Within r²SCAN+rVV10, wurtzite Zn0.67Mg0.33O doped with Ce (2.08% of cation sites), charge-compensated by cation vacancies (2.08% of cation sites) (σ = 0, single SQS configuration, Zn30Mg16CeO48) is found to have an ECN of Ce of 4.4.

Within optB86b-vdW, a bilayer of GaSe-type Ga2SeTe (Te-Ga-Ga-Se from the bottom) on ZrSe2 in AbC CbbC stacking (sites labeled bottom to top, uppercase for anions and lowercase for cations, strained to the same lattice parameter) (remark: not checked against measurements; rough, as the gap is nearly or fully closed; sensitive to the choice of valence shells) is found to have an energy relative to AbC AccA stacking of 86.62 meV per unit cell and a vertical separation between the closest atomic planes of neighboring layers of 3.817 Å.